Calculated properties

Task: estimate the scalar-relativistic MP2 result for an isolated C⁰–Hg⁰ atom pair (most stable electronic state found, E = 0 for the dissociated atoms) (remark: not checked against measurements).
Answer: interaction energy (0.5 Å apart) 773.9 eV, interaction energy (0.6 Å apart) 436.0 eV, interaction energy (0.7 Å apart) 249.9 eV, interaction energy (0.8 Å apart) 146.9 eV, interaction energy (0.9 Å apart) 88.71 eV and interaction energy (1 Å apart) 54.62 eV

Task: estimate the scalar-relativistic LDA result for an isolated P⁰–Ta⁰ atom pair (most stable electronic state found, E = 0 for the dissociated atoms) (remark: not checked against measurements).
Answer: interaction energy (0.6 Å apart) 829.3 eV, interaction energy (0.7 Å apart) 485.7 eV and interaction energy (0.8 Å apart) 299.4 eV

Q: What does scalar-relativistic LDA give for a system of two uncharged Ga atoms in free space (most stable electronic state found, E = 0 for the dissociated atoms) (remark: not checked against measurements)?
A: The interaction energy (1.2 Å apart) is 37.87 eV, the interaction energy (1.3 Å apart) is 23.62 eV, the interaction energy (1.4 Å apart) is 14.58 eV, the interaction energy (1.5 Å apart) is 8.708 eV, the interaction energy (1.6 Å apart) is 4.847 eV and the interaction energy (1.8 Å apart) is 0.610 eV.

Q: What does scalar-relativistic CCSD(T) give for an isolated C⁰–Re⁰ atom pair (most stable electronic state found, E = 0 for the dissociated atoms) (remark: not checked against measurements)?
A: The interaction energy (0.2 Å apart) is 7127.3 eV, the interaction energy (0.25 Å apart) is 4349.7 eV, the interaction energy (0.3 Å apart) is 2838.7 eV, the interaction energy (0.35 Å apart) is 1914.9 eV, the interaction energy (0.4 Å apart) is 1323.6 eV and the interaction energy (0.45 Å apart) is 939.2 eV.

Q: What does scalar-relativistic MP2 give for an isolated Ni⁰–As⁰ atom pair (most stable electronic state found, E = 0 for the dissociated atoms) (remark: not checked against measurements)?
A: The interaction energy (2 Å apart) is -1.986 eV.

Task: estimate the scalar-relativistic ωB97M-V result for an isolated pair of neutral Fe and Ge atoms (lowest electronic state found, relative to the separate atoms) (remark: not checked against measurements).
Answer: interaction energy (2 Å apart) -1.071 eV

Q: What does scalar-relativistic Hartree-Fock give for an isolated Mg⁰–Sr⁰ atom pair (most stable electronic state found, E = 0 for the dissociated atoms) (remark: not checked against measurements)?
A: The interaction energy (1.1 Å apart) is 72.53 eV, the interaction energy (1.2 Å apart) is 52.39 eV, the interaction energy (1.3 Å apart) is 37.70 eV, the interaction energy (1.4 Å apart) is 27.33 eV, the interaction energy (1.5 Å apart) is 20.11 eV and the interaction energy (1.6 Å apart) is 15.09 eV.

Task: estimate the scalar-relativistic r2SCAN result for an isolated Cr⁰–Ir⁰ atom pair (most stable electronic state found, E = 0 for the dissociated atoms) (remark: not checked against measurements).
Answer: interaction energy (0.3 Å apart) 10211.8 eV, interaction energy (0.35 Å apart) 6796.1 eV, interaction energy (0.4 Å apart) 4620.1 eV, interaction energy (0.45 Å apart) 3230.0 eV, interaction energy (0.5 Å apart) 2323.2 eV and interaction energy (0.6 Å apart) 1267.2 eV